Calculated properties

compound, space group, case, method, remark, result
amorphous In-Zn oxide (In:Zn = 1:3), -, "Zn atom (bonded to 4 O; 2.53 Å from the defect) at an O vacancy with one H 3.2 Å away (charge -1; as H on metal; the missing O was bonded to 4 Zn; the metals nearest to the vacant site are Zn at 1.5 Å, Zn at 1.6 Å, Zn at 2.0 Å, Zn at 2.7 Å and Zn at 3.2 Å)", HSE06 on r2SCAN geometries, "such values missed their lab check; a learned potential made the glass; it may ionize in a larger cell; metals trap two of the electrons, and in HSE06 such forms are almost never as stable as charge +1", C_Q(⁶⁷Zn) 20.2 MHz
nickel silicide (Ni3Si), Pm-3m, Ag_i defect, PBEsol on r2SCAN geometries, not checked against measurements; it pushes an atom of Ni off its site, Ag defect formation energy (reference: elemental bulk Ag) 5.03 eV
"interstitial O near the interface of SiO2 with the polar 4H-SiC faces, (0001) and (000-1)", -, "3.1 Å into the amorphous SiO2 from interface 1, the Si face, (0001), of 4H-SiC against SiO2, bonded to 1 O + 1 Si at charge 0, bonded to 2 Si at charge -2", hybrid DFT (HSE06), one site in one model, "total spin moment in charge state 0 0.00 Bohr magnetons; closest-neighbor bond length of the O atom, to another O, charge state 0 1.430 Å; q_IAO(O), charge state 0 -0.50 e"
wurtzite AlN, -, "Zn_Al-Va_Al pair, spin state with total moment 3 μB for defect charge +1 and 2 μB for defect charge 0", DD-r2SCAN + one-dimensional multiphonon theory with HSE06 coupling, "the same atoms are lower as another defect; the spin is unsure; may be a broken-symmetry spin state; from an extrapolated curve; near or past the s-wave limit, so it only shows fast capture; such values missed their lab check badly, and real capture can be far faster", "direct non-radiative multiphonon capture cross-section for holes at 300 K, defect initially in charge state 0 3.1e-14 cm²"
MgAl2O4, Fd-3m, "cleavage on the (100) plane, spinel structure, cut between atomic planes 0.90 Å apart, with O outermost on one side and Mg on the other", DFT (r2SCAN), on a k-mesh that may miss the band edges, theoretical band-gap energy at an unrelaxed cleavage opening of 1.4 Å 2.41 eV; theoretical band-gap energy at an unrelaxed cleavage opening of 1.9 Å 1.01 eV; theoretical band-gap energy at an unrelaxed cleavage opening of 2.6 Å 0.00 eV; theoretical band-gap energy at an unrelaxed cleavage opening of 3.6 Å 0.00 eV
4-atom Cu cluster on the bare InP(110) surface, -, "lowest-energy isomer identified, without surface reaction", rev-vdW-DF2, the same calculation in r2SCAN+rVV10 missed its lab check; an atom lies within the surface; includes a change of depth between the clusters; rests on an intact structure that is metastable against reacting with the surface, fragmentation energy into adsorbed clusters of 2 and 2 atoms 0.27 eV
ordered Hf0.5Zr0.5O2, Pc, "Si_Hf-Ta_Hf pair, polar orthorhombic phase, Hf and Zr in alternate (001) planes, charge +1, C1 symmetry, local vibrational mode: the 2nd highest of 3, mostly of atoms other than the defect's Si", RPBE at r2SCAN's lattice, "its lab check passed, but had no case like this", harmonic vibrational frequency 837 cm^-1
gaseous AlCl(AsH3), -, name: (arsine)chloroaluminium, G0W0@ωB97X-D3(BJ)//ωB97X-D3(BJ), -, "EB of occupied level 1 (numbered from the HOMO, degenerate levels grouped) 8.6 eV"
"zinc-blende ZnS(110), with one H2S for each top Zn, a third of them split into SH and H", -, "band of the S-H stretch of hydrogen-bonded SH2 bonded to Zn (the higher in wavenumber of 2 such; one mode per cell), 1.2 nm² cell", rev-vdW-DF2, -, harmonic frequency 2164 cm^-1
amorphous SiO2 with 4.1 OH groups/nm², -, "C atom (in C5H5Zr; bonded to H, 2 C and Zr; one of 5 alike) of the adsorbed product of the step O-H* + (O)2Zr(C5H5)(NMe2)* → (O)3Zr(C5H5)* + HNMe2 (earlier: ZrCp(NMe2)3 binds at O-H and loses NMe2 as HNMe2, then the grafted group loses NMe2 as HNMe2 to another O-H), coverage 0.69 × 10¹⁴ cm⁻²", HSE06 ΔSCF on r2SCAN+rVV10 geometries, "its lab check passed, but had no case like this; one small patch, and a learned potential made the glass; the surface is metastable, as it has a lower form; the product may have lower forms", "C 1s binding energy (referenced to the vacuum level of the adsorbate-free surface, calibrated to one measured line) 290.68 eV"
saddle point for the gas-phase Ta(OH)2F3 + H2O → Ta(OH)3F2 + HF protonolysis reaction, -, S = 0 pathway, ωB97X-D3(BJ), -, interatomic distance R(Ta-F) of the cleaving bond 2.50 Å; Mayer bond index of the breaking Ta···F bond 0.17; interatomic distance R(H-O) of the cleaving bond 2.58 Å; Mayer bond index of the breaking H···O bond 0.00; bond-forming Ta···O distance 1.94 Å; Ta–O Mayer bond order (forming bond) 1.12
amorphous TiSi2O6, -, "reaction Ti-O + NH3 → Ti-NH2 + H-O of one molecule with one Ti-O bond, at one 1.79 Å bond picked as typical, with the attacked Ti bonded to 5 O, and the leaving O to 2 Ti at an angle of 120° to the bond", r2SCAN+rVV10, a learned potential made the glass; the attacked bond doesn't fully break; a higher saddle may lie on the way, theoretical Eg(Γ) at the transition state 1.97 eV
Si_Al at the CSL interface between NiAl(110) and wurtzite AlN(000-1) with N termination of the AlN, -, "substitution at the most open Al site, coverage one solute per 0.93 nm², 8 and 11 surface cells matched, relative rotation 12.4°, AlN strained 3.7% and -2.7%", DFT (r2SCAN), "not checked against measurements; an idealized interface, with no sites tried inside the AlN", impurity segregation energy with respect to a substitutional lattice site in bulk NiAl (negative if bound) 0.25 eV
Ge, Fd-3m, "ordered alloy with Al on 1 of 16 Ge sites, neutral Ge15Al cell of symmetry F-43m, in tension along [111], other stresses relaxed", HSE06 on r2SCAN geometries, "not checked against measurements; a rough estimate, from a coarse k-mesh; earlier instabilities weren't tested", theoretical tensile strength (estimated at the strain of the r2SCAN stress peak) 15.3 GPa
*HCO → *CH + *O on Mo(110) predosed with oxygen to 10.7 atoms nm⁻², -, supercell area of 1.12 nm², optB88-vdW//rev-vdW-DF2, the same calculation in rev-vdW-DF2 missed its lab check on clean surfaces' barriers; the layer has a lower arrangement that the search missed, "transition-state energy relative to the adsorbed reactant 0.58 eV; reverse Ea relative to isolated adsorbed products 1.92 eV; ΔEa,app (covered − clean), with gas-phase reference states 0.81 eV"
amorphous In-Ga-Zn oxide (In:Ga:Zn = 1:4:1), -, "Ga atom (bonded to 5 O at 1.82 to 2.14 Å), defect-free, quenched sample 5", DFT (r2SCAN), such values missed their lab check; a learned potential made the glass, ⁷¹Ga quadrupole coupling C_Q (eQV_zz/h) -13.7 MHz; electric-field-gradient (EFG) asymmetry η 0.86
In-doped wurtzite CdS (P6₃mc) with In on 1.39% of the Cd sites (2.8×10²⁰ cm⁻³), -, "periodic impurity array (q = 0), undoped r2SCAN+rVV10 latt. params., w/o SOC", LAK on r2SCAN geometries, not checked against measurements, "doped-to-undoped band velocity ratio at the Fermi surface, corrected for supercell band folding 0.97; spectral weight of the unfolded band at the Fermi surface 92 %; fraction of the band's weight on indium at the Fermi surface 6.0 %; replaced-atom character of the undoped band at the Fermi surface 0.7 %"
reaction Ru(C6H6)(tmm)* → Ru(tmm)* + C6H6* on Ru(0001) precovered with 10.1 H per nm², -, "1.59 nm² cell, tmm: trimethylenemethane", optB88-vdW//rev-vdW-DF2, the same calculation in rev-vdW-DF2 missed its lab check on clean surfaces' barriers; the search may have missed a lower arrangement of the layer; any barrier to entering the layer is left out; DFT didn't follow the whole path, apparent activation energy relative to the gas-phase reactant -0.41 eV
Al on Hf's site near the interface of monoclinic HfO2(001) on amorphous SiO2, -, "0.6 Å into the monoclinic HfO2 from interface 2, at a site bonded to 7 O", hybrid DFT (HSE06), one site in one model; this method missed its lab check, "Fermi contact coupling of 17O at the atom carrying the most spin, charge state 0 -66.4 MHz"
tantalum boride (TaB2), P6/mmm, W_i defect, optB86b-vdW on r2SCAN geometries, not checked against measurements; it pushes an atom of B off its site, W defect formation energy (reference: elemental bulk W) 9.96 eV
otherwise H-passivated (110) surface of Si, -, "band of the bend of SiH bonded to three Si (8 modes per cell) beside the reacting site before the step SnCl4(g) → SnCl3* + Cl* (at two bonded surface atoms (bare Si and bare Si)), 1.3 nm² surface cell", r2SCAN+rVV10, not checked against measurements, absolute IR intensity A per cell (E-field perpendicular to the surface) 4.8 km/mol
Ti on the Ni site at the (111) twin boundary in MnP-type NiSi, -, 1 solute atom per 1.14 nm², DFT (PBEsol), not checked against measurements; may depend strongly on the coverage; the cut leaves faces that lie above the crystal's plain ones, "Rice-Wang change in cleavage work per impurity atom (negative when embrittling), impurity at its minimum-energy site on either cleaved surface -0.25 eV"
cobalt silicide (CoSi2), Fm-3m, "B bound to the Si vacancy, 4 Co and 3 Si around B, counting Si vacancy formation relative to pure Si, B supplied by B2H6 with loss of H2", r2SCAN+rVV10 on rescaled r2SCAN geometries, not checked against measurements, solution energy E_sol excluding zero-point energy 1.87 eV; ZPE-corrected solution energy (ZPE from r2SCAN) 1.50 eV
"the aqueous conversion of [Y(C6H4O7)(H2O)5]⁻ (dodecahedral, singlet, ligand bound by 1 alcohol O and 2 carboxyl O) to [Y(C6H5O7)(OH)(H2O)4]⁻ (dodecahedral, singlet, ligand bound by 1 alcohol OH and 2 carboxyl O, protonated at coordinated alcohol O)", -, "balanced by liquid water; ligand, in any protonation state: citrate", ωB97M-V/SMD//B3LYP-D4 with no outer waters, not checked against measurements, Gibbs energy change under standard-state conditions at 25 °C 1.3 kJ/mol